First-principles data

compound & symmetry & functional & result \\
\hline
Ba20Ru11IrO48 & Pm & r²SCAN & shortest Ru–O bond length 1.87 Å; shortest Ir–O bond length 2.01 Å; shortest Ba–O bond length 2.55 Å \\
CsLiGd2O4 & Cmcm & r²SCAN & shortest Li–O bond length 1.96 Å; shortest Gd–O bond length 2.28 Å; shortest Cs–O bond length 3.08 Å \\
NiPt2Cu2 & C2/m & r²SCAN & shortest Pt–Cu bond length 2.58 Å; shortest Ni–Pt bond length 2.59 Å \\
K2YNb6Cl18 & R-3 & r²SCAN & shortest Nb–Cl bond length 2.46 Å; shortest Y–Cl bond length 2.66 Å; shortest K–Cl bond length 3.44 Å \\
Cs2PdAs2 & Cmcm & r2SCAN+rVV10 & nearest-neighbour As–As distance 2.40 Å; shortest Pd–As bond length 2.51 Å; shortest Cs–Pd bond length 3.49 Å; shortest Cs–As bond length 3.65 Å \\
CaScInCl6 & P-31c & r2SCAN+rVV10 & shortest Sc–Cl bond length 2.50 Å; shortest Ca–Cl bond length 2.72 Å; shortest In–Cl bond length 3.12 Å \\
Cs2Ag2PaSe4 & C2/m & r2SCAN+rVV10 & shortest Ag–Se bond length 2.66 Å; shortest Pa–Se bond length 2.87 Å; shortest Cs–Se bond length 3.58 Å \\
KLiPu2O4 & Cmcm & r²SCAN & shortest Li–O bond length 1.91 Å; shortest Pu–O bond length 2.32 Å; shortest K–O bond length 2.92 Å \\